Within GGA-PBEsol, orthorhombic Fe$_3$NiB$_2$ [Fmm2] is found to have a compression modulus of 260 GPa.